First-principles data

When NbNiAu (P$\bar{6}$m2, hexagonal) is calculated with r2SCAN meta-GGA, the reflectivity (450 nm) is 68 %, the reflectivity (550 nm) is 61 %, the reflectivity (633 nm) is 58 % and the reflectivity (650 nm) is 57 %.